Simulation summary

[DFT-PBEsol] orthorhombic Al5Co6Ti (Cmmm, #65), (010)-oriented surface, 18.1 Å slab: surface formation energy = 2.20 J/m²
[DFT-PBEsol] tetragonal Cd2Hg2Se5Zn (I-4m2, #119), (100)-oriented surface, 6.4 Å slab: surface formation energy = 0.32 J/m²
[DFT (LDA)] rhombohedral Cd4HgSe5 (R3m, #160), (11-20)-oriented surface, 4.3 Å slab (remark: doubtful: it includes the strain energy of another functional's geometry): surface formation energy = 0.39 J/m²
[DFT-PBEsol] tetragonal BaCa4Zn (P4/mmm, #123), (110)-oriented surface, 5.4 Å slab: surface formation energy = 0.49 J/m²
[DFT-r2SCAN] monoclinic Pb3SSe2 (P2_1/m, #11), (010)-oriented surface, 8.5 Å slab: surface formation energy = 0.30 J/m²
[vdW-DF3-opt2] orthorhombic CP2Sc4 (Pbam, #55), (010)-oriented surface, 5.2 Å slab (remark: doubtful: it includes the strain energy of another functional's geometry): surface formation energy = 1.85 J/m²
[DFT-r2SCAN] monoclinic O4SnZr (C2/c, #15), (001)-oriented surface, 7.6 Å slab: surface formation energy = 1.26 J/m²
[DFT-HSE06] HfPd8Al2 (Immm), (001) surface, 12.2 Å film (remark: doubtful: it includes the strain energy of another functional's geometry): surface formation energy = 1.49 J/m²
[DFT-PBEsol] SrTiN2 (P4/nmm), (100) surface, 17.3 Å film: surface formation energy = 1.33 J/m²
[DFT-HSE06] rhombohedral Cu2PdTi2Zn2 (R-3m, #166), (10-11)-oriented surface, 3.6 Å slab (remark: doubtful: it includes the strain energy of another functional's geometry): surface formation energy = 1.58 J/m²
[PET-OMat-S (machine-learned potential)] tetragonal Cu2ErSi2 (I4/mmm, #139), (100)-oriented surface, 5.9 Å slab: surface formation energy = 1.58 J/m²
[DFT-PBEsol] tetragonal MoNNb (P4/nmm, #129), (100)-oriented surface, 10.8 Å slab: surface formation energy = 3.30 J/m²